Calculated properties

We ran MACE-MPA-0 (machine-learned potential) on a (1 0 1) slab of tetragonal RuNi2Ga3 (space group P4/mmm) (8.4 Å film) and found that its surface energy per unit area is 1.69 J m-2.

When Bi_{Pd} in kotulskite (palladium monotelluride) (space group P63/mmc) (12.5% Bi) is calculated with GGA-PBEsol, the DOS within ~0.4 eV of EF is 0.532 states/eV per atom.

We ran rev-vdW-DF2 on neutral V_{O} (4-fold site) in trigonal BaSrAl4O8 (space group P-31m) (42-atom cell, from the pure elements) (remark: doubtful: it includes the strain energy of another functional's geometry) and found that its formation energy is 6.47 eV.

When Ni_{Sn} in cubic tin telluride (1 in 16) is calculated with GGA-PBEsol, the energy of substitution is 1.42 eV.

We ran r²SCAN on a (1 0 0) slab of tetragonal Fr2TaOCl5 (space group I4mm) (3.5 Å film) and found that its IP is 6.70 eV.

We ran HSE on CsIn3 (space group F222) and found that its calculated widest band gap in the vicinity of the Fermi level is 0.214 eV and its calculated E_LUMO − E_HOMO is 0.214 eV.

When orthorhombic HfTi5In6 (space group Immm) is calculated with SevenNet-l3i5 (machine-learned potential), the polycrystalline shear modulus in the Voigt-Reuss-Hill approximation is 25.07 GPa, the Hill Young's modulus EH is 69.33 GPa, the Hill-averaged Poisson ratio is 0.383, the longitudinal wave speed cL in a polycrystal is 4.118 km s⁻¹, the speed of sound (shear waves, polycrystal) is 1.796 km s⁻¹ and the θD from elastic constants is 223.6 K.

We ran LDA on MoSi2-type Au2Al (space group I4/mmm) and found that its DOS within ~0.4 eV of EF is 0.236 states/eV per atom.

Measurements on ZnSiAs2 (I-42d) find a = 5.606, c = 10.886 Å (chalcopyrite, 298 K). When chalcopyrite zinc silicon arsenide is calculated with r²SCAN, the lattice parameter along the a axis is 5.606 Å and the cell parameter along the c axis is 10.93 Å.

We ran PET-OMat-S+D3(BJ) (machine-learned potential) on Mg2VBr6 (space group C2/m) and found that its enthalpy of formation is -1.53 eV per atom.

When Cr_{V} in cubic VPt3 (space group Pm-3m) (1 in 8) is calculated with r²SCAN, the DOS within ~0.4 eV of EF is 0.906 states/eV per atom, the spin polarization near the Fermi level is 54.72 %, the total spin moment ms of the cell is 12.75 Bohr magnetons and the maximum spin magnetic moment on a single atom is 3.457 Bohr magnetons.

We ran r2SCAN+rVV10 on cubic Ir2ZnGa (space group Fm-3m) (remark: doubtful) and found that its DOS within ~0.4 eV of EF is 0.280 states/eV per atom.

We ran PBEsol+DMFT on orthorhombic Fe14CoGe (space group Cmmm) and found that its largest long-lived d-shell local moment in the paramagnetic state is 1.948 Bohr magnetons and its largest instantaneous d-shell moment m_inst is 2.406 Bohr magnetons.

We ran HSE on a (11-20) slab of trigonal TlMnSbI6 (space group P312) (7.5 Å film) and found that its maximum spin magnetic moment on a single atom is 4.613 Bohr magnetons.

We ran GGA-PBEsol on O substituting for B in Cr23C6-type Fe23B6 (space group Fm-3m) (1 in 6) and found that its lattice parameter along the a axis is 10.48 Å, its average nearest-neighbor distance at the 8-coordinate dopant site is 2.116 Å and its lattice volume change on a per-atom basis is 1.071 %.

When monoclinic Al3In2GaP4As2 (space group Cm) is calculated with HSE, the volume per atom is 22.9 A^3/atom.

We ran r²SCAN on Sc_{Mg} in cubic Rb2NaMgF6 (space group Fm-3m) (1 in 4) (remark: doubtful) and found that its energy of substitution is -6.44 eV.

When a (1 0 0) slab of orthorhombic Sc2Ru3Al (space group Cmmm) (6.5 Å film) is calculated with rev-vdW-DF2 (remark: doubtful: it includes the strain energy of another functional's geometry), the surface energy per unit area is 2.27 J m-2.

When orthorhombic Y3Cu3Al2In (space group Amm2) is calculated with AM05 (remark: doubtful: it includes the strain energy of another functional's geometry), the ΔE_mix vs. P-62m YCuIn and P-62m YCuAl is 1.927 meV atom⁻¹.

We ran SevenNet-l3i5 (machine-learned potential) on a (0 0 1) slab of orthorhombic Ta3Al (space group Cmcm) (7.0 Å film) and found that its surface energy per unit area is 1.74 J m-2.

We ran GGA-PBEsol on Pt substituting for Ga in wurtzite GaAs (space group P63mc) (2.78% Pt) (remark: doubtful) and found that its total spin moment ms of the cell is 0.242 Bohr magnetons and its maximum spin magnetic moment on a single atom is 0.046 Bohr magnetons.

When a (1 0 0) slab of tetragonal Nb6NiCu (space group I4/mmm) (4.6 Å film) is calculated with r²SCAN, the surface energy per unit area is 2.15 J m-2.

When Ba2LaO3 (space group Immm) is calculated with HSE (remark: doubtful: it includes the strain energy of another functional's geometry), the enthalpy of formation is -2.71 eV per atom.

We ran HSE on Pt_{Ag} (4-fold site) in monoclinic Ag2SiS3 (space group P21/c) (12.5% Pt) and found that its lattice parameter along the a axis is 6.626 Å, its cell length b is 6.952 Å, its cell parameter along the c axis is 13.00 Å, its average nearest-neighbor distance at the 4-coordinate dopant site is 2.476 Å and its lattice volume change on a per-atom basis is 1.158 %.

When a (1 0 0) slab of triclinic La6CN2 (space group P-1) (10.7 Å film) is calculated with r²SCAN, the calculated band gap Eg is 0.00 eV.

We ran HSE on a (1 0 1) slab of tetragonal PtAu4 (space group I4/m) (10.3 Å film) and found that its DOS within ~0.2 eV of EF is 0.238 states/eV per atom.

When hexagonal Pd6Sb2P (space group P-62m) is calculated with SCAN+rVV10, the DOS within ~0.2 eV of EF is 0.550 states/eV per atom.

When neutral V_{S} (site 4 of 4) in orthorhombic ordered In1.5Ga1.5S4 (space group Imm2) (28-atom cell) is calculated with HSE (remark: doubtful: the average over energy may be far from the value at the Fermi level itself, and can even change the other way), the DOS within ~0.4 eV of EF is 0.160 states/eV per atom.

When neutral V_{Ag} in cubic CaYAgAl (space group F-43m) (32-atom cell) is calculated with GGA-PBEsol, the DOS within ~0.4 eV of EF is 0.639 states/eV per atom.

We ran SevenNet-l3i5 (machine-learned potential) on the (0001) surface of Ti6Al2O (space group P-3m1) (9.3 Å film) and found that its surface energy per unit area is 1.56 J m-2.

When rhombohedral Pd3AuSn2Sb6 (space group R-3) is calculated with r²SCAN, the volume per atom is 23.7 A^3/atom.

We ran N12-SX on a (11-20) slab of rhombohedral Cd3Hg2SeTe4 (space group R3m) (9.1 Å film) and found that its electron affinity χ is 3.71 eV.